{"formula": "gaseous FeH", "case": "name: iron monohydride", "xc": "ωB97M-V//ωB97X-D3(BJ)", "adiabatic electron affinity [eV]": 0.69}
{"formula": "ferroelectric orthorhombic hafnium dioxide", "case": "pair made of a nitrogen-for-oxygen substitution and a fluorine-for-oxygen substitution (N_O–F_O), charge state +1, total spin 1/2, O sites with CN = 3 (avg. O–Hf 2.10 Å) and CN = 3 (avg. 2.10 Å), point group ≈ C1", "xc": "r2SCAN on HSE06 geometries", "remark": "the electron may be partly the host's own", "net spin on all the F atoms [electrons]": 0.00, "net spin on all the Hf atoms [electrons]": -0.02, "net spin on all the N atoms [electrons]": 0.83, "net spin on all the O atoms [electrons]": 0.19}
{"formula": "molybdenum (Mo)", "sg": "#229", "case": "ordered alloy with Rh substituting for 1 of 16 Mo atoms, neutral Mo15Rh supercell, space group Pm-3m", "xc": "r²SCAN", "remark": "good to about 1 Å³", "volume change per Rh atom (from the pure host) [Å³]": -1.6}
{"formula": "amorphous mixed oxide of indium, gallium and zinc in the atomic proportions 1:1:4", "case": "Zn atom (with a share of the trapped electrons; neighbours O at 1.87, 2.00 and 2.49 Å; nearest metal Zn at 2.48 Å; 1.58 Å from the defect) at an O vacancy with one H 3.8 Å away (charge -1; as H on metal; the missing O was bonded to 1 In, 1 Ga and 2 Zn; the metals nearest to the vacant site are Zn at 1.6 Å, In at 1.6 Å, Zn at 2.1 Å, Zn at 2.4 Å and Ga at 2.9 Å)", "xc": "r2SCAN ΔSCF", "remark": "not checked against measurements; a learned potential made the glass; it may ionize in a larger cell; metals trap two of the electrons, and in HSE06 such forms are almost never as stable as charge +1; without the cell's charged background, about 0.2 eV higher per unit of positive charge", "core-level Zn 2p binding-energy shift (relative to its element's mean in the defect-free film) [eV]": 0.07}
{"formula": "interstitial Nb inside the layer in free-standing monolayer 2H-WSe2", "xc": "HSE06", "remark": "the same atoms are lower as another defect; such values missed their lab check", "transition level above valence band (+1/0) [eV]": 1.07, "transition level below conduction band (+1/0) [eV]": 1.01, "transition level relative to the vacuum level (+1/0) [eV]": -4.41, "transition level above valence band (0/-1) [eV]": 1.58, "transition level below conduction band (0/-1) [eV]": 0.49, "transition level relative to the vacuum level (0/-1) [eV]": -3.89}
{"formula": "hydroxylated α-cristobalite SiO2(101) (single silanols, 4.9 OH/nm²)", "case": "surface O atom (bonded to Si, and to Sr of the adsorbate; 0.3 Å below the adsorbate-free surface's top heavy atom) beside reacted Sr(C5Me5)2 (split into C10H15Sr (on O) and C10H16 (with H from the slab, with no bond to the surface)), coverage 0.61 × 10¹⁴ cm⁻²", "xc": "r2SCAN ΔSCF on r2SCAN+rVV10 geometries", "remark": "its lab check passed, but had no case like this; other products may be lower", "core-level O 1s binding energy (from the vacuum level of the adsorbate-free surface, calibrated to one measured line) [eV]": 535.06, "core-level O 1s binding-energy shift (relative to the substrate's own line) [eV]": -2.91, "initial-state part of the O 1s shift (relative to the substrate's own line) [eV]": -2.29, "final-state (screening) part of the O 1s shift (relative to the substrate's own line) [eV]": -0.62}
{"formula": "amorphous indium-gallium oxide (2:1 In:Ga)", "case": "In atom (bonded to 5 O; 3.15 Å from the defect) at an O vacancy (charge +2; the missing O was bonded to 2 In and 1 Ga; nearest metals In at 2.2 Å, In at 2.2 Å, Ga at 2.9 Å, In at 3.1 Å and Ga at 3.2 Å)", "xc": "HSE06 on r2SCAN geometries", "remark": "such values missed their lab check, which had only other elements; a learned potential made the glass", "quadrupole coupling C_Q of ¹¹⁵In [MHz]": 140}
{"formula": "amorphous La2Si2O7 network", "case": "reaction Si-O + HF → Si-F + H-O of one molecule with one Si-O bond, attack on Si with 4 O ligands, at one bond of length 1.63 Å selected for a low TS, leaving O attached to 1 Si and 2 La at 94° and 133° relative to the bond", "xc": "r2SCAN+rVV10", "remark": "a learned potential made the glass", "calculated gap of the cell at Γ (before the molecule comes) [eV]": 4.90}
{"formula": "unpassivated TiN(111) terminated by Ti", "case": "etch step CH3F(g) → CH3 (on 3 Ti) + F (on 3 Ti) (CH3F breaking its C-F bond), A = 0.93 nm² per surface cell", "xc": "r2SCAN+rVV10", "remark": "r2SCAN+rVV10's magnetism here may be an artefact", "zero-point correction to the transition-state energy (relative to the separated reactants) [eV]": -0.05}
{"formula": "amorphous In-Ga-Zn oxide (In:Ga:Zn = 1:3:6)", "case": "Ga atom (bonded to 4 O; 3.36 Å from the defect) at interstitial H (charge -1; as H on metal; nearest metals Zn at 1.6 Å, Zn at 1.8 Å, Zn at 2.6 Å, Ga at 2.9 Å and Ga at 3.4 Å)", "xc": "HSE06 on r2SCAN geometries", "remark": "such values missed their lab check; a learned potential made the glass; usually not the lowest form at this charge; includes a lasting rearrangement of the glass", "quadrupole coupling C_Q of ⁷¹Ga [MHz]": -11.1}
{"formula": "aluminium antimonide (AlSb)", "sg": "#216", "case": "lanthanum-for-aluminum substitution (La_Al), neutral, off-site La, vacancy–interstitial-like, defect concentration 1×10²⁰ cm⁻³, 300 K, RTA", "xc": "r2SCAN + T-matrix and Boltzmann transport", "remark": "this method missed its lab check; rough, as an atom is too loosely held to be harmonic", "phonon frequency (below which 50% of the heat is carried) [THz]": 1.4, "phonon mean free path (below which 50% of the heat is carried) [nm]": 62}
{"formula": "zero-bias junction of FE ZrO2(001) (Pca2_1) with Ti-terminated TiN(111) on both sides", "case": "8 cation planes thick, rock-salt TiN strained to fit the film, abrupt single-domain model, polarization counted from cubic fluorite, with 1/2 O removed for each outermost cation at its top interface, polarized away from the top interface", "xc": "PBEsol with a finer k-mesh on r2SCAN+rVV10 geometries", "remark": "not checked against measurements; includes any change in the interface's reconstruction", "energy change from the stoichiometric interface (relative to O2 at 0 K, uncorrected) [eV per O removed]": 5.08}